Sn3S4Se2, neutral Sn vacancy in a sheet, 36-atom cell; r2SCAN (remark: doubtful); electron affinity 5.07 eV
Li6UO6 [R-3m], (10-11) slab, 5.2 Å film; HSE06; electron affinity 1.52 eV
NbSeI [F-43m], (110) surface, 9.4 Å film; HSE06; electron affinity 4.69 eV
CsLiSeO4 [F-43m], (110) slab, 8.6 Å film; r2SCAN; electron affinity 2.47 eV